First-principles data

[ωB97X-V] exit-channel complex of the gas-phase WOF4 + In(CH3)3 → WO(CH3)F3 + In(CH3)2F ligand exchange, multiplicity = 1: F-In distance (additional bond between the two reactants) = 2.27 Å, F-In Mayer bond order (additional bond between the two reactants) = 0.22, total Hirshfeld charge on the first reactant's atoms = -0.32 e